{"compound": "ZrSiO4", "space_group": "I41/amd", "system": "Al on Si's site next to a vacancy of O, charge 0, spin 1/2, about Cs symmetry, nucleus: Zr with 7 O at 2.09 to 2.23 Å, 3.07 Å from the atom with the most spin", "method": "DD-PBE0 on HSE06 geometries", "remark": "the isotropic part lacks core polarization", "⁹¹Zr dipolar hyperfine term T (A∥ = a_iso + 2T) [MHz]": -6.08}
{"compound": "sublimation In2(C2H6NO)2(Et)4(s) → In2(C2H6NO)2(Et)4(g) (C2H6NO has SMILES NCC[O-])", "system": "molecular crystal, space group P21/c, 2 formula units per primitive cell, hypothetical packing copied from the Al analogue", "method": "rev-vdW-DF2", "remark": "this method missed its lab check on differences between like compounds; this functional's sublimation energies depend on the pseudopotentials", "magnitude of the static lattice energy (vibrations neglected) [kJ mol⁻¹]": 126.1, "sublimation enthalpy ΔH_sub at 298 K [kJ mol⁻¹]": 122.4, "static sublimation energy without molecular relaxation [kJ mol⁻¹]": 141.4, "molecular relaxation energy (gas-phase minimum minus isolated molecule at its crystal geometry) [kJ mol⁻¹]": -15.4}